Compound; Space group; Case; Method; Result
ordered Mg0.2Zn0.8O; Immm; +2% biaxial strain in the (001) plane; rigid-ion Morse (force field); "energy relative to the unstrained cell 8.203 meV/atom; mean in-plane stress, positive in tension 6.979 GPa"
fcc Ar; Fm-3m; -; r2SCAN+D3(BJ); volume 37 Å³/atom
Cd4SSeTe2; P-4m2; -; WC; mean electron mass 0.05 m_e
In4Al2P3As3; P3m1; on the lattice of In4Ga2P3As3; DFT (r2SCAN); bulk modulus 68 GPa